{"formula": "ZnSnS2", "sg": "Pnma, no. 62", "xc": "r2SCAN", "high-frequency relative permittivity": 7.74, "lowest zone-centre optical mode frequency [1/cm]": 37, "wavenumber of the highest vibrational mode at the Brillouin zone center with TO–LO splitting [1/cm]": 345}
{"formula": "Th2SnPo", "sg": "R-3m, no. 166", "xc": "linear response in r2SCAN", "EPC constant λ calculated with r2SCAN": 0.30}
{"formula": "NaAg3S2", "sg": "Fd-3m, no. 227", "xc": "r2SCAN", "density [g/cm3]": 5.71, "energy above the lowest-energy combination of other phases [meV per atom]": -3, "atomisation energy per atom [eV per atom]": 3.06}
{"formula": "CaCo2Si2", "sg": "I4/mmm, no. 139", "xc": "r2SCAN", "highest Γ-point phonon frequency without LO–TO splitting [1/cm]": 403, "wavenumber of the softest optical phonon [1/cm]": 217, "root-mean-square vibrational frequency [1/cm]": 286}
{"formula": "barium tungstate", "sg": "I41/amd, no. 141", "xc": "r2SCAN", "density [g/cm3]": 5.52, "energy above the lowest-energy combination of other phases [meV per atom]": 42, "atomisation energy per atom [eV per atom]": 6.39, "measured": "BaWO4 (tetragonal, I41/a): density = 6.4 g/cm³"}
{"formula": "CsLiHfF6", "sg": "P312, no. 149", "xc": "r2SCAN", "net magnetic moment μ [μ_B/atom]": 0.00}
{"formula": "KCuS", "sg": "Pnma", "xc": "r2SCAN+rVV10 with independent particles and HSE06's gap, at long wavelengths", "Δn(ω→0) in the IPA": 0.328, "index of refraction n(λ → ∞) at the independent-particle level": 1.94}
{"formula": "ThBi", "sg": "Fm-3m, no. 225", "xc": "r2SCAN", "r2SCAN resistivity of a square wire of width 8 nm at 300 K [μΩ cm]": 42.9}
{"formula": "Ti3In4", "sg": "I4/mmm, no. 139", "xc": "r2SCAN", "net magnetic moment μ [μ_B/atom]": 0.00}
{"formula": "potassium tetrachloroplatinate(II)", "sg": "P4/mmm, no. 123", "xc": "r2SCAN, of the electrons alone, at long wavelengths", "refractive index anisotropy (Δn)": 0.116}
{"formula": "CuRhO2", "sg": "R-3m, no. 166", "case": "temperature: 300", "xc": "Boltzmann equation in PET-MAD, on a structure that the potential relaxed and DFT didn't", "relative coherence contribution to the lattice thermal conductivity at 300 K (BTE, machine-learned potential) [%]": 0.0, "4ph share of the total scattering rate of heat-carrying phonons at 300 K (phonon BTE with an ML potential) [%]": 20, "mean free path above which phonons carry half of the heat at 300 K (Boltzmann transport, machine-learned potential) [nm]": 59.1}
{"formula": "ordered Cs0.5Na0.5BeCl3", "sg": "P1, no. 1", "xc": "HSE06", "theoretical Eg [eV]": 7.24}